Computed values

formula; case; functional; remark; acid ionization constant (pK_a) at 25 °C
aqueous speciation reaction [Ru(C3H2O4)(H2O)4] + H2O = [Ru(C3H2O4)(OH)(H2O)4]^- + H^+; ligand, in any protonation state: malonate; r²SCAN-D4/SMD//B3LYP-D4 with 12 explicit outer waters; "the same calculation in ωB97M-V/SMD missed its lab check; the method's mean absolute error on like measurements is 2.6 log units"; 11.3